Computed values

At the r2SCAN on HSE06 geometries level, the (Ge(Si) + Ga(Si)) complex in alpha-quartz silica [P3_221] (charge +1, spin 1, about C1 symmetry, nucleus: Ga with 4 O at 1.73 to 1.95 Å, part of the defect, 1.95 Å from the atom with the most spin) shows a ⁶⁹Ga quadrupole coupling constant of -52.1 MHz and a Voronoi atomic spin population ρ of -0.016 electrons.

At the G0W0@ωB97X-D3(BJ)//ωB97X-D3(BJ) level, gaseous Ti(NHMe)(NMe2)3 (name: tris(dimethylamido)(methylamido)titanium) (remark: not checked against measurements) shows a binding energy of occupied level 13, counted from the highest, with levels of like energy grouped of 15.4 eV, a binding energy of occupied level 14, counted from the highest, with levels of like energy grouped of 15.6 eV, a binding energy of occupied level 15, counted from the highest, with levels of like energy grouped of 19.5 eV, a binding energy of occupied level 16, counted from the highest, with levels of like energy grouped of 20.9 eV, a binding energy of occupied level 17, counted from the highest, with levels of like energy grouped of 22.5 eV and a binding energy of occupied level 18, counted from the highest, with levels of like energy grouped of 25.9 eV.

At the r2SCAN with HSE06 band edges level, the In(Si) defect in tetragonal zirconium silicate [I4_1/amd] (dopant-favourable growth limit, (Δμ_In, Δμ_Si) = (-2.98, -7.11) eV with respect to the elements) (remark: not converged with the cell's size; not checked against measurements) shows a formation energy (EF = Eg/2) of 2.55 eV.

According to rev-vdW-DF2, an ordered monolayer of the carboxylic acid C5H10O2 (R-COOH → RCOO* + ½ H2, R = butyl) on clean niobium (110) surface (Γ = 5.21 molecules nm⁻², 2/cell) (remark: not checked against measurements; a carboxylate has bent over, and binds through its carbon too) has a reaction energy per molecule relative to the uncoated surface and gas-phase molecules (negative = favorable) of -3.28 eV and a monolayer formation energy per unit area from the uncoated surface and the gas (negative if favourable) of -17.1 eV/nm².

At the rev-vdW-DF2 level, the reaction Al(CH3)2(Cp)* → Al(CH3)2* + (Cp)* on Al-terminated D023-ZrAl3(110) (remark: the barrier may be far too high, as the path may not begin at the reactant's lowest pose) shows a r(Al···C) of the scissile bond in the transition structure of 2.40 angstrom, a magnitude of the imaginary frequency at the transition state in the rigid-slab approximation of 82 1/cm, a net adsorbate charge at the transition state from Bader analysis of -1.11 e and an E_ZPE(TS) − E_ZPE(IS) of -0.03 eV.

According to harmonic transition-state theory on r2SCAN+rVV10//rev-vdW-DF2, bond scission in SiBr2* yielding SiBr* + Br* on Si-terminated HfSi(210) (axes chosen so that b < c < a) (remark: the same calculation in rev-vdW-DF2 missed its lab check on barriers) has a 200 °C forward rate constant, log10(k/s⁻¹) of 11.1, a 300 °C forward rate constant, log10(k/s⁻¹) of 11.4, a 400 °C forward rate constant, log10(k/s⁻¹) of 11.6, a base-10 logarithm of the per-site reverse rate constant in s⁻¹ at 300 °C and unit coverages of 9.3 and a reactive sticking coefficient at 300 °C (log10) of 0.0.

At the r2SCAN+rVV10 level, the reaction Si-O + CH3OH → Si-OCH3 + H-O of one molecule with one Si-O bond in amorphous Si2N2O network (at one 1.63 Å bond picked for a low transition state and for a low product, with the attacked Si bonded to 3 O and 1 N, and the leaving O to 2 Si at an angle of 120° to the bond, with the molecule beside it, before it reacts) (remark: a learned potential made the glass) shows a d(Si–O) between the attacked and leaving atoms of 1.68 angstrom, a distance from the molecule-derived O to the attacked Si site of 1.81 angstrom, an interatomic distance between the reacting molecule's O and the migrating H of 0.98 angstrom and an O(leaving)–H(transferred) distance of 3.30 angstrom.

According to rev-vdW-DF2, the SiH2I2* → SiH2I* + I* step on CsCl-type RuSi(110) with Ru/Si termination and a CO precoverage of 6.2 nm⁻² (periodic surface cell of 0.97 square nanometres) (remark: this method missed its lab check on clean surfaces' barriers; it may split as it lands; the saddle has no imaginary mode on a rigid slab) has an activation energy from the adsorbed reactant of 1.24 eV.